Calculated properties

Q: What does r2SCAN+rVV10 give for the band of the bend of SiH bonded to three Si (2 modes per cell) at the reacting site after the step GeH3CH3(g) → GeH2CH3* + H* (at the two atoms of one dimer (bare Si and bare Si)) on clean Si(001)-2×1 (2.4 nm² cell) (remark: the product may have lower forms)?
A: The ω_harm (intensity-weighted mean) is 618 1/cm and the harmonic vibrational frequency upon H-to-D isotopic substitution is 463 1/cm.

Task: estimate the rev-vdW-DF2 result for the band of the Hf-O stretch of O bonded to Hf and O (mixed with the bend of OH bonded to Hf and Si; 2 modes per cell) at the reacting site after the step O-HfCl3* + H2O2 → O-HfCl2(OOH)* + HCl (earlier: HfCl4 binds at O-H and loses Cl as HCl) on α-cristobalite SiO2(101) with 4.9 single silanols per nm² (1.6 nm² cell) (remark: such values missed their lab check in r2SCAN+rVV10; the product may have lower forms; less sure, as it couples to atoms that were held).
Answer: ω_harm (intensity-weighted mean) 513 1/cm

Q: What does r2SCAN+rVV10 give for the band of the bend of OH bonded to Hf (one mode per cell) at the reacting site before the step OH* + MeSO3H → O3SMe* + H2O on hydroxylated monoclinic HfO2(-111), with 2.3 terminal OH and 2.3 bridging OH per nm² (1.3 nm² cell) (remark: such values missed their lab check in r2SCAN+rVV10)?
A: The harmonic frequency is 689 1/cm.

Q: What does rev-vdW-DF2 give for the band of the Hf-O stretch of O bonded to two Al and Hf (mixed with the Al-O stretch of O bonded to two Al and Hf; one mode per cell) at the reacting site after the step O-HfCl3* + H2O → O-HfCl2(OH)* + HCl (earlier: HfCl4 binds at O-H and loses Cl as HCl) on hydroxylated α-Al2O3(0001) with a bridging OH density of 15.3 nm⁻² (cell area 1.4 nm²) (remark: such values missed their lab check in r2SCAN+rVV10; the product may have lower forms)?
A: The harmonic frequency is 748 1/cm.